Computed values

formula, case, functional, remark, result
V_O near the HfO2/GaN(0001) interface, "a-HfO2/GaN(000-1) N-face, interface 2, 2.1 Å into the a-HfO2, site bonded to 3 Hf", hybrid DFT (HSE06), one site in one model; this method missed its lab check, "Fermi-contact term A_iso for Hf-177, atom of highest spin density, q = +1 202.8 MHz"
V_O near the orthorhombic HfO2(100)/amorphous Al2O3 interface, "interface 2 + 0.1 Å into o-HfO2, 1 aluminum + 2 hafnium neighbours", hybrid DFT (HSE06), one site in one model; this method missed its lab check, "Fermi-contact term A_iso for Hf-177, atom of highest spin density, q = -1 -30.8 MHz"